Calculated properties

* Nd2Be2SiO7 in P-42_1m, for T = 300 K: DFT-r2SCAN lattice thermal conductivity (kL) 8.7 W/m·K, κL (isotopically pure) 8.9 W/m·K, lattice contribution to the thermal conductivity with 100 nm grains 4.8 W/m·K, thermal diffusivity due to phonons 3.6 mm²/s, CV 2.44 MJ/(m³ K), heat-capacity-weighted anharmonic linewidth (% of frequency) 1.6
* NiVO4 in C2/m, for T = 600 K: r2SCAN+U lattice thermal conductivity κL in the a direction 5.7 W/m·K, LTC along the b-axis 6.1 W/m·K, lattice thermal conductivity along [001] 3.2 W/m·K
* MnV2Se2S2 in C2/m, for T = 300 K: DFT-r2SCAN lattice thermal conductivity (kL) 3.9 W/m·K, κL (isotopically pure) 3.9 W/m·K, lattice contribution to the thermal conductivity with 100 nm grains 2.9 W/m·K, thermal diffusivity due to phonons 1.9 mm²/s, CV 2.06 MJ/(m³ K), heat-capacity-weighted anharmonic linewidth (% of frequency) 2.2
* full-Heusler Ru2CrGe, for T = 600 K: DFT-r2SCAN lattice thermal conductivity (kL) 13 W/m·K, κL (isotopically pure) 14 W/m·K, lattice contribution to the thermal conductivity with 100 nm grains 11 W/m·K, thermal diffusivity due to phonons 4.2 mm²/s, CV 3.06 MJ/(m³ K), heat-capacity-weighted anharmonic linewidth (% of frequency) 0.67
* Ag2InBSe4 in I-4, for T = 300 K: DFT-r2SCAN lattice thermal conductivity (kL) 0.52 W/m·K, κL (isotopically pure) 0.53 W/m·K, lattice contribution to the thermal conductivity with 100 nm grains 0.49 W/m·K, thermal diffusivity due to phonons 0.32 mm²/s, CV 1.62 MJ/(m³ K), heat-capacity-weighted anharmonic linewidth (% of frequency) 5.5
* CuSiAsS in R3m, for T = 600 K: DFT-r2SCAN lattice thermal conductivity (kL) 6.3 W/m·K, κL (isotopically pure) 6.3 W/m·K, lattice contribution to the thermal conductivity with 100 nm grains 3.6 W/m·K, thermal diffusivity due to phonons 3.0 mm²/s, CV 2.10 MJ/(m³ K), heat-capacity-weighted anharmonic linewidth (% of frequency) 3.2
* Pr2O3 in Ia-3, for T = 600 K: DFT-r2SCAN lattice thermal conductivity (kL) 4.6 W/m·K, κL (isotopically pure) 4.7 W/m·K, lattice contribution to the thermal conductivity with 100 nm grains 3.1 W/m·K, thermal diffusivity due to phonons 2.1 mm²/s, CV 2.22 MJ/(m³ K), heat-capacity-weighted anharmonic linewidth (% of frequency) 3.8
* AgCrHfS4 in Imma, at 300 K: DFT-r2SCAN lattice thermal conductivity κL in the a direction 3.7 W/m·K, LTC along the b-axis 3.4 W/m·K, lattice thermal conductivity along [001] 2.4 W/m·K
* CaZnSi2N4 in I-4, for T = 600 K: DFT-r2SCAN lattice thermal conductivity κL in the a direction 4.6 W/m·K, LTC along the b-axis 4.6 W/m·K, lattice thermal conductivity along [001] 3.9 W/m·K
* Sc3GaO6 in R-3, for T = 600 K: DFT-r2SCAN lattice thermal conductivity (kL) 6.3 W/m·K, κL (isotopically pure) 6.3 W/m·K, lattice contribution to the thermal conductivity with 100 nm grains 4.8 W/m·K, thermal diffusivity due to phonons 1.9 mm²/s, CV 3.37 MJ/(m³ K), heat-capacity-weighted anharmonic linewidth (% of frequency) 3.6
* GeTeSe in P2_1/m, for T = 600 K: r2SCAN+rVV10 lattice thermal conductivity κL in the a direction 0.41 W/m·K, LTC along the b-axis 1.4 W/m·K, lattice thermal conductivity along [001] 0.45 W/m·K
* BaCa4Te5 in C2/m, at 600 K: r2SCAN+rVV10 lattice thermal conductivity κL in the a direction 1.9 W/m·K, LTC along the b-axis 2.2 W/m·K, lattice thermal conductivity along [001] 1.9 W/m·K
* Mg2SiSe4 in I-42m, for T = 600 K: r2SCAN+rVV10 lattice thermal conductivity κL in the a direction 1.8 W/m·K, LTC along the b-axis 1.8 W/m·K, lattice thermal conductivity along [001] 2.5 W/m·K
* BaYAgO3 in P21/m, at 300 K: DFT-r2SCAN lattice thermal conductivity (kL) 3.2 W/m·K, κL (isotopically pure) 3.2 W/m·K, lattice contribution to the thermal conductivity with 100 nm grains 2.2 W/m·K, thermal diffusivity due to phonons 1.6 mm²/s, CV 1.93 MJ/(m³ K), heat-capacity-weighted anharmonic linewidth (% of frequency) 2.8
* GeSb4S7 in P21/m, at 300 K: r2SCAN+rVV10 LTC along the b-axis 2.9 W/m·K
* beta-Cu3V2O8, for T = 300 K: DFT-r2SCAN lattice thermal conductivity (kL) 5.8 W/m·K, κL (isotopically pure) 5.8 W/m·K, lattice contribution to the thermal conductivity with 100 nm grains 3.7 W/m·K, thermal diffusivity due to phonons 2.1 mm²/s, CV 2.70 MJ/(m³ K), heat-capacity-weighted anharmonic linewidth (% of frequency) 2.0
* Sr3ZnON2 in P4/mmm, for T = 300 K: DFT-r2SCAN lattice thermal conductivity (kL) 5.5 W/m·K, κL (isotopically pure) 5.6 W/m·K, lattice contribution to the thermal conductivity with 100 nm grains 3.9 W/m·K, thermal diffusivity due to phonons 2.8 mm²/s, CV 1.97 MJ/(m³ K), heat-capacity-weighted anharmonic linewidth (% of frequency) 3.0
* Sc4N2S3 in C2/m, for T = 300 K: DFT-r2SCAN lattice thermal conductivity (kL) 9.2 W/m·K, κL (isotopically pure) 9.2 W/m·K, lattice contribution to the thermal conductivity with 100 nm grains 6.0 W/m·K, thermal diffusivity due to phonons 4.7 mm²/s, CV 1.96 MJ/(m³ K), heat-capacity-weighted anharmonic linewidth (% of frequency) 0.98
* Sr2La2O5 in Cmce, at 300 K: DFT-r2SCAN lattice thermal conductivity (kL) 2.2 W/m·K, κL (isotopically pure) 2.2 W/m·K, lattice contribution to the thermal conductivity with 100 nm grains 1.8 W/m·K, thermal diffusivity due to phonons 0.94 mm²/s, CV 2.29 MJ/(m³ K), heat-capacity-weighted anharmonic linewidth (% of frequency) 4.7
* MnZrSe3 in P21/m, at 600 K: r2SCAN+rVV10 lattice thermal conductivity κL in the a direction 0.65 W/m·K, LTC along the b-axis 1.2 W/m·K, lattice thermal conductivity along [001] 0.86 W/m·K
* GaCrWO6 in P4_2nm, for T = 600 K: r2SCAN+U lattice thermal conductivity κL in the a direction 5.6 W/m·K, LTC along the b-axis 5.6 W/m·K, lattice thermal conductivity along [001] 4.9 W/m·K
* BaCaMgSbP in Cmc21, at 600 K: r2SCAN+rVV10 lattice thermal conductivity κL in the a direction 1.9 W/m·K, LTC along the b-axis 1.1 W/m·K, lattice thermal conductivity along [001] 1.1 W/m·K
* CrRhGeO6 in P4_2nm, for T = 300 K: r2SCAN+U lattice thermal conductivity (kL) 35 W/m·K, κL (isotopically pure) 35 W/m·K, lattice contribution to the thermal conductivity with 100 nm grains 17 W/m·K, thermal diffusivity due to phonons 12 mm²/s, CV 2.98 MJ/(m³ K), heat-capacity-weighted anharmonic linewidth (% of frequency) 0.75
* Ba2FeNbO6 in P6_3/mmc, for T = 300 K: r2SCAN+U lattice thermal conductivity (kL) 3.0 W/m·K, κL (isotopically pure) 3.0 W/m·K, lattice contribution to the thermal conductivity with 100 nm grains 2.4 W/m·K, thermal diffusivity due to phonons 1.2 mm²/s, CV 2.48 MJ/(m³ K), heat-capacity-weighted anharmonic linewidth (% of frequency) 2.9